Within DFT-PBE, the (010) face of ordered Mg0.25Cd0.5Zn0.25Te (Cm) (film thickness 6.9 Å) is found to have a valence band maximum below the vacuum level of 5.4 eV.
A sheet of Janus SnSSe (2 monolayers) was studied in r2SCAN+D3(BJ) (remark: doubtful), where its valence band maximum below the vacuum level equals 6.6 eV.
Within DFT-PBE, a neutral Mg vacancy (site 2 of 4) in MgS (P63mc) (48-atom cell) is found to have a computed widest band gap in the vicinity of the Fermi level of 3.047 eV and a computed HOMO-LUMO gap of 0.073 eV.
ordered CdS0.8Se0.2 (R3m) was studied in DFT (r2SCAN) (remark: doubtful: it includes the strain energy of another functional's geometry), where its enthalpy of formation equals -0.8 eV atom⁻¹.
Within DFT-PBE, neutral Cu at an interstitial site in rock-salt calcium monotelluride (32 atoms per supercell) is found to have a maximum atomic displacement in the host lattice of 0.203 Å.
ordered In0.6Ga0.4Te0.6Se0.4 (C2/m) was studied in DFT (r2SCAN), where its electronic density of states near the Fermi level (within about 0.2 eV) equals 0.408 states/eV per atom.
The (0001) face of In3Ni2 (P-3m1) (film thickness 15.8 Å) was studied in DFT (LDA), where its computed E_gap equals 0.0 eV.
The (11-20) surface of SrMg2N2 (P-3m1) (7.3 Å film) was studied in PBE0@PBE, where its electron affinity (EA) equals 2.2 eV.
Within DFT-PBE, the (11-20) face of AlGaNP (R3m) (film thickness 5.2 Å) is found to have a workfunction of 4.5 eV.
Within DFT-PBEsol, TlBiTe2 (thallium bismuth ditelluride) (R-3m) is found to have a cell volume per atom of 34 Å³ per atom.
Within revPBE, a sheet of ordered W0.5Mo0.5Se0.25S0.75Te (remark: doubtful: it includes the strain energy of another functional's geometry) is found to have a mixing enthalpy ΔH_mix with respect to WMoS2Te2 and WMoSe2Te2 in the same 2D structure of -1.836 meV per atom.
Within DFT (LDA), GeSi2 (P3m1) is found to have a cell volume per atom of 20 Å³ per atom.